AM05 run on Ba₄PbBr₁₀ [I4/m] finished: ΔEf = -2.28 eV per atom
PBEsol+D3 run on Ag2TeBr6 [R-3] (remark: doubtful: it includes the strain energy of another functional's geometry) finished: ΔEf = -0.56 eV per atom
PBEsol run on Zr₃RuZn₂ [P4/mmm] finished: mean atomic volume = 17.5 Å3/atom
r2SCAN run on cupric oxide (CuO) [P4₂/mmc], +4.5% shear deformation between [001] and [100] finished: near-Fermi-level density of states (DOS, window half-width ≈ 0.2 eV) = 0.539 states/eV per atom, ⟨vF⟩ = 3.047 10⁵ m/s, strain energy Es = 0.530 meV/atom, τ_shear = 0.409 GPa